According to transition-state theory on HSE06-D3(BJ)//r²SCAN+rVV10 with a ωB97M-V cluster correction, the etch step (*Ge)(*GeH)GeCl2 → the surface without it + GeCl2(g) (GeCl2 leaving; once the site has reacted with 1 HCl) on H/Ge(110) at a coverage of one H on every top-layer Ge atom (simulation box with 1.36 nm² in-plane area) (remark: r2SCAN+rVV10 missed its lab check on barriers) has a log10 rate constant for passage through the transition state (s⁻¹, T = 25 °C) of -7.1, a log10 rate constant for passage through the transition state (s⁻¹, T = 250 °C) of 2.0 and a log10 rate constant for passage through the transition state (s⁻¹, T = 600 °C) of 6.9.
According to PBEsol, the band of the antisymmetric C-H stretch of CH3 bonded to Al and Ru (one mode per cell) at the reacting site after the step AlMe3 → AlMe2* + Me* on Ru(0001)-(2×2)-O (hcp hollow, 1/4 ML) (computational cell 1.0 nm² in area) (remark: such values missed their lab check in r2SCAN+rVV10; the product may have lower forms) has a harmonic frequency of 3006 cm^-1.
At the rev-vdW-DF2 on r²SCAN+rVV10 geometries level, one Ar atom in a-Y2O3 (lowest-energy solute site in one amorphous cell, centred 1.04 Å from the nearest atom of the solute-free host, minimum solute–host separation r(Ar–O) = 2.84 Å) (remark: not checked against measurements; a learned potential made the glass; bonds of the glass change) shows an E_sol (vs. free gas, < 0 if bound) of 0.63 eV.
According to dielectric-dependent range-separated hybrid r²SCAN, Ta on W's site in free-standing monolayer WSe2 (2H) under 2% biaxial compression (remark: depends on the cell's size; a charge is only barely stable; such values missed their lab check) has a (+1/0) defect level above the top of the valence band of 0.08 eV, a (+1/0) defect level below the bottom of the conduction band of 2.59 eV and a charge-state transition energy E(+1/0) on the absolute vacuum scale of -5.62 eV.
At the r²SCAN + one-dimensional multiphonon theory with HSE06 coupling level, an Au-for-Hf substitution in ZrHfO4 (space group Pc, #7) (net spin moment: 1 μB for charge -4, 0 μB for charge -5, metastable defect configuration for charge -4) (remark: one charge is never the lowest (negative U); it has rearranged away from the named sites; an unsure charge correction; the host also self-traps holes; other routes probably dominate; such values missed their lab check badly, and real capture can be far faster) shows a direct nonradiative multiphonon hole capture cross section at T = 300 K, initial charge state -5 of 1.1e-24 cm².
According to HSE06, a complex of a substitutional Pt atom and a substitutional Sn atom in diamond cubic Si (space group Fd-3m, #227) (charge -1, spin 1/2, about C1 symmetry, nucleus: Sn with 3 Si at 2.55 to 2.56 Å and 1 Pt at 2.56 Å, part of the defect, 2.56 Å from the atom with the most spin) (remark: sensitive to the k-mesh) has a Voronoi atomic spin population ρ of 0.007 electrons, a l = 0 projected spin population in the atom's PAW sphere of -0.002 electrons, an integrated p spin density inside the atomic PAW sphere of -0.005 electrons, a d contribution to the site's PAW-sphere spin magnetisation of 0.007 electrons and an atomic f spin population ρf (PAW sphere) of 0.001 electrons.
According to B3LYP-D4/C-PCM, the third intermediate in the aqueous cleavage of the Si-N bond of Si(NH2)2(OH)-NHSiH3 (a cluster model of silicon nitride) by water (4 further explicit waters, in pure water, associative path; at this point: adduct) has a Si-N bond distance (bond to the leaving group) of 2.055 Å.
According to RPBE//rev-vdW-DF2, the reaction CH3C(CH2)OH* → CH3C(CH2)O* + H* on Pt(111) (remark: not checked against measurements) has a reaction energy with each species adsorbed separately of 0.06 eV.
At the r²SCAN+rVV10 level, the reaction Al-O + HCl → Al-Cl + H-O of one molecule with one Al-O bond in a-HfAl2O5 (unreacted host alone, one representative scissile bond (1.85 Å), target Al centre bound to 4 O, leaving-group O bound to 3 Al at 119° and 121° to the scissile bond) (remark: a learned potential made the glass) shows a q_Bader(attacked Al) of 2.49 e and a Bader effective charge of the departing O atom of -1.68 e.
According to RPBE + transition-state theory with a kT/h prefactor, an O vacancy near the interface of HfO2 on Ga-terminated GaAs(001) (0.1 Å into the GaAs from interface 1, the upper cation-terminated (001) face of GaAs against HfO2, total charge 0, reaction: the O vacancy + H2 → 2 H on its cations) (remark: one path at one site in one model; not checked against measurements) has a log10(k_forward [s⁻¹]), ZPE included, at 125 °C of -5.6 and a log10(k_forward [s⁻¹]), ZPE included, at 400 °C of 2.2.
According to PBEsol, the band of the Si-O stretch of O bonded to Hf and Si (one mode per cell) at the reacting site after the step O-H* + SiMe3Cl → O-SiMe3* + HCl on hydroxylated monoclinic HfO2(-111), with 2.3 terminal OH and 2.3 bridging OH per nm² (1.3 nm² cell) (remark: not checked against measurements; the product may have lower forms; rough, from few k-points) has an IIR per cell (in-plane, x + y) of 18 km/mol.
According to rev-vdW-DF2, the reaction Al(CH3)3* → Al(CH3)2* + CH3* on Al-terminated γ-TiAl(110) precovered with 17.5 F per nm² (1.37 nm² cell) (remark: this method missed its lab check on clean surfaces' barriers; the surface itself rearranges; the layer rearranges into a lower form than its reference; the layer has a lower arrangement that the search missed; the barrier may be too high, as the path starts above the reactants' lowest state; the search may have missed a lower arrangement of the layer; may include a further rebuilding of the surface) has a reverse activation energy relative to the separately adsorbed products of 1.90 eV.